Calculated properties

Formula	Space group	System	Theory	Result
orthorhombic Ti4Ru3Ag	Pmmm, #47	lattice parameters set to Ti4Ru3Cu values	r²SCAN	mean NN distance 2.623 Å; Ag-site bond length averaged over the 8 nearest neighbours 2.690 Å
GaB2Sb3	P3m1	-	HSE12	volume 21 Å³/atom